Simulation summary

Within r²SCAN+rVV10, a loss peak (mostly the bend of OH bonded to Hf and Si) in the infrared difference spectrum (after less before, reacting groups only, field normal to the surface, 20 cm-1 line width) of the step O-HfCl3* + H2S → O-HfCl2(SH)* + HCl (earlier: HfCl4 binds at O-H and loses Cl as HCl) on α-cristobalite SiO2(101) surface with 4.9 single silanol groups per nm² (cell area 1.6 nm²) (remark: such values missed their lab check in r2SCAN+rVV10; the product may have lower forms) is found to have a harmonic wavenumber of 1131 cm-1.
A Ga atom (bonded to 5 O at 1.82 to 1.99 Å; 2.0 Å into the β-Ga2O3 from the interface) in a stack of β-Ga2O3(001) capped with amorphous SiO2 was studied in PBEsol ΔSCF on HSE06 geometries (remark: atoms' shifts narrowly missed their lab check; one small model of the interface), where its core-level Ga 2p binding-energy shift (relative to the mean line inside the β-Ga2O3) equals 0.69 eV, its initial-state part of the Ga 2p shift (relative to the mean line inside the β-Ga2O3) equals 0.60 eV and its final-state (screening) part of the Ga 2p shift (relative to the mean line inside the β-Ga2O3) equals 0.09 eV.
Na replacing Ga in zinc-blende gallium(III) phosphide (space group F-43m) (q = -2) was studied in PBEsol (partly with r²SCAN force constants) + T-matrix (remark: not checked against measurements; the defect's scattering is probably a little low; a weak resonance can come from the cell's size), where its resonant phonon-scattering frequency equals 1.7 THz.
An O atom (bonded to 2 In and 1 Ga; 3.40 Å from the defect) at an O vacancy holding one H (charge +1; as H on metal; the missing O was bonded to 2 In and 1 Ga; nearest metals In at 2.1 Å, In at 2.1 Å, Ga at 2.8 Å, Zn at 3.7 Å and Ga at 3.9 Å) in a-InGaZnO (In:Ga:Zn = 2:1:1) was studied in DFT (r2SCAN) (remark: such values missed their lab check; a learned potential made the glass; includes a lasting rearrangement of the glass), where its quadrupole coupling C_Q of ¹⁷O equals 4.80 MHz and its field-gradient asymmetry η equals 0.19.
the formation of Ni(TMEDA)Cl* and AlCl3* from Ni(TMEDA)Cl2* and AlCl2* over Al/Ni-terminated NiAl(110) (tmeda: tetramethylethylenediamine) was studied in r²SCAN+rVV10//rev-vdW-DF2 (remark: the same calculation in rev-vdW-DF2 missed its lab check; the saddle is only one stage's, and another may be higher; a lower minimum lies just before the saddle; DFT didn't follow the whole path), where its activation barrier from the separately adsorbed reactants equals 0.41 eV.
An Al monovacancy complexed with Be replacing Al in wurtzite aluminum nitride (spin state with total moment 2 μB for defect charge +2 and 1 μB for defect charge +1) was studied in HISS + one-dimensional multiphonon theory with HSE06 coupling (remark: the same atoms are lower as another defect; such values missed their lab check badly, and real capture can be far faster), where its direct multiphonon capture cross-section at 300 K (hole capture at charge +1) equals 1.3e-18 cm².
Within ωB97M(2)//PBE0-D3(BJ), the gas-phase reaction Al(CH3)ClI → AlI + CH3Cl (remark: not checked against measurements) is found to have a reaction enthalpy at 298 K of 285.3 kJ/mol.
Within ωB97M-V//ωB97X-D3(BJ), the gas-phase dissociation InHMeCl⁻ → InHMe⁻ + Cl (remark: not checked against measurements) is found to have a dissociation energy at 0 K of 3.95 eV.
pseudomorphic Al/Mg(0001) (1 ML) was studied in r²SCAN+rVV10, where its work function equals 4.30 eV, its shortest distance from the first layer to substrate Mg equals 2.98 Å and its magnitude of the top layer's Hirshfeld spin moment per atom equals 0.00 μB.
A Cu monovacancy in CuAl2 (copper dialuminide) (space group I4/mcm) was studied in r²SCAN + dilute-defect thermodynamics with r²SCAN vibrations (remark: this method missed its lab check on diffusion in compounds), where its log10 of the equilibrium concentration per lattice site at 400 °C (stoichiometric crystal) equals -5.6, its log10 of the equilibrium concentration per lattice site at 400 °C (0.2 at.% excess Al) equals -4.2 and its log10 of the equilibrium concentration per lattice site at 400 °C (0.2 at.% excess Cu) equals -6.9.
The etch step (*Ge)(*GeH)(*Si)Si(OH) + HF(g) → (*Ge)(*Si)SiF(OH) + *GeH2 (HF breaking the Si-Ge dimer bond) on (100) surface of Si0.5Ge0.5 whose dimers each carry OH on silicon and H on germanium, on alternate sides of the row (reactant geometry at Si: r(Si–O) = 1.66, r(Si–Si) = 2.36, r(Si–Ge) = 2.40 and 2.46 Å, scissile bond 2.46 Å, A_cell = 1.22 nm²) was studied in RPBE//r²SCAN+rVV10 (remark: not checked against measurements; one random arrangement of the alloy), where its adsorption energy before reaction (negative if bound) equals -0.35 eV and its reaction energy (from the separated reactants to the product) equals -0.88 eV.
Within r²SCAN+rVV10//rev-vdW-DF2, an adlayer of atomic I on Ni/Si-terminated NiSi(111) (1.16 nm² cell) (remark: not checked against measurements; at best metastable in rev-vdW-DF2) is found to have a mean formation energy per adsorbate (8.6 per nm², against I2(g)) of -1.00 eV.